DFT results

crystal  symmetry  theory  remark  heat of formation [eV per atom]
Y2SiSe  I41/amd  PBEsol  -  -1.39
BiIn3Sb2Te9  Cm  rev-vdW-DF2  doubtful: it includes the strain energy of another functional's geometry  -0.19
Hf4PdSbTi2  Pm  r²SCAN-L  -  -0.26
Cl6CoLiRb2  P-3m1  r2SCAN  -  -1.71
GaIr2LaTi  I-4m2  PET-OMat-S (machine-learned potential)  -  -0.79
Au4Lu  I4/m  LDA  doubtful: it includes the strain energy of another functional's geometry  -0.59
NiSiTh  I41md  r²SCAN+rVV10  -  -0.84
Br2Ca3Cu2O4  I4/mmm  MACE-MPA-0 (machine-learned potential)  doubtful: it includes the strain energy of another functional's geometry  -1.99
CoCuInSc  F-43m  HSE06  doubtful: it includes the strain energy of another functional's geometry  -0.40
Ge3Mo4SiZr4  Pm  r2SCAN  -  -0.68
In2Ir  I4/mcm  r²SCAN+rVV10  -  -0.23
Au4Ag2CdSn2  Cm  r2SCAN  -  -0.05